r2SCAN+rVV10 gives a film of ThSe(100) on SrTiO₃(100) a minimum atom–atom distance between film and substrate of 2.24 angstrom and an interfacial dipole of -1.39 eV.
r2SCAN+rVV10 with HSE06 band edges gives Pm-3m Pd3Sn(110) on Pnma Sr3GeO(100) (remark: this method failed a lab check: a barrier's change between two metals on one substrate) a ΦBn of 0.75 eV and a ΦBp of -0.10 eV.
r2SCAN+rVV10 with HSE06 band edges gives HfO₂(210) (polar orthorhombic hafnia structure) covered by Al₃Sc(111) a ΦBn of 2.10 eV.
r2SCAN meta-GGA gives a-B₀.₈La₀.₂O₁.₅ in contact with GaN (remark: a learned potential made the glass) a density of the dielectric of 3.041 g/cm^3 and a gate dielectric optical permittivity ε_opt of 2.579.